- Ge6Si5C3 in Cm, at 4 GPa: r2SCAN meta-GGA D(E) averaged from about 0.4 eV below to about 0.4 eV above E<sub>F</sub> 0.055 states/eV per atom